Q: What does r²SCAN+U give for MgFeSi(PO4)3 [R3c, No. 161]?
A: The formation enthalpy is -2.53 eV/atom.

Task: estimate the r²SCAN+rVV10 result for InGa3 [Cmcm, No. 63].
Answer: formation enthalpy 0.07 eV/atom